{"formula": "Si(100)-(2×1) passivated with one Cl per dimer atom (two per dimer)", "case": "etch step Cl2(g) → Cl (held as an anion, near the surface but with no covalent bond to it) + Cl (on a further Si and a further Si), with the surface's Si-Si parted (the first reaction of Cl2 near the Si-Si back bond of (*Si)SiCl3; once the site has reacted with 2 Cl2; Ge in place of one of the site's Si neighbours), 1.18 nm² cell", "xc": "HSE06-D3(BJ)//r²SCAN+rVV10", "remark": "not checked against measurements; includes the strain of a crowded layer", "initial-state adsorption energy E_ads (negative values indicate binding) [eV]": -0.22, "energy of the product relative to the separated reactants [eV]": 0.74}
{"formula": "amorphous SiO2 with 4.1 F per nm²", "case": "ligand transfer F* + Si(CH3)4 → CH3* + SiF(CH3)3, which hands CH3 to a top Si atom (originally bonded to 3 O and 1 F), 1.45 nm² cell", "xc": "rev-vdW-DF2//r²SCAN+rVV10", "remark": "not checked against measurements; one patch of a glass that a learned potential made", "initial-state adsorption energy E_ads (negative values indicate binding) [eV]": -0.41, "ΔE_rxn (separated reactants → separated products) [eV]": -0.25, "ΔE from separated reactants to adsorbed products, prior to desorption [eV]": -0.34, "desorption energy (E_des) of the gas-phase product [eV]": 0.08}